Computed values

r2SCAN gives TiO2 (I41/amd) (anatase structure, in tension along [100], other stresses relaxed) (remark: not checked against measurements; approximate; only a few wavevectors were tested) an ideal strength (true stress, limited by phonon instability) of 6.48 GPa and a nominal tensile strain at the onset of instability of 2.8 %. r2SCAN gives tetragonal TaAl$_3$ (I4/mmm, no. 139) (D0₂₂ type, tensile loading along [001] superimposed on 2 GPa hydrostatic tension held fixed, remaining stresses relaxed, stress and strain referred to the hydrostatically stretched state) (remark: not checked against measurements; approximate; only a few wavevectors were tested) an ideal strength (true stress, limited by phonon instability) of 27.3 GPa and a nominal tensile strain at the onset of instability of 14.9 %. r2SCAN gives trigonal La$_2$O$_3$ (P$\bar{3}$m1, no. 164) (A-type phase, stretched along [2$\bar{1}$$\bar{1}$0] under uniaxial stress) (remark: not checked against measurements; approximate; only a few wavevectors were tested) an ideal strength (true stress, limited by phonon instability) of 4.96 GPa and a nominal tensile strain at the onset of instability of 6.0 %.